DFT results

Crystal & Space group & System & Functional & Result \\
\hline
In5N2PAs2 & R3m & - & r2SCAN meta-GGA & heat of formation -0.06 eV/atom \\
BaY3Al8 & P3m1 & - & r2SCAN meta-GGA & heat of formation -0.43 eV/atom \\
orthorhombic CdCa$_{3}$O$_{4}$ & Pmmm & biaxial ε$_{∥}$ = -0.5%, (001) plane & r2SCAN meta-GGA & ε$_{s}$ 14.5 \\
tetragonal Zn$_{2}$HgCdTe$_{4}$ & I$\bar{4}$ & - & DFT (PBEsol) & bulk modulus K 46 GPa \\
monoclinic Pb$_{2}$SrCs$_{2}$Se$_{4}$ & C2/m & biaxial ε$_{∥}$ = -1.5%, (001) plane & SevenNet-l3i5 (machine-learned potential) & strain energy 1.831 meV/atom; half-trace of the in-plane stress tensor (compression negative) -0.515 GPa \\
Ag2CdGeTe2Se2 & C2 & +0.75% biaxial strain in the (100) plane & HSE06 hybrid DFT & calculated minimum direct band gap 0.714 eV; strain energy 0.466 meV/atom; half-trace of the in-plane stress tensor (compression negative) 0.331 GPa \\
hexagonal Au$_{5}$Y & P6/mmm & - & LDA (VWN) & DOS near E$_{F}$ (about ±0.2 eV) 0.413 states/eV per atom \\
rhombohedral Ti$_{2}$ZnMg$_{3}$O$_{8}$ & R$\bar{3}$m & - & DFT (PBEsol) & bulk modulus K 165 GPa \\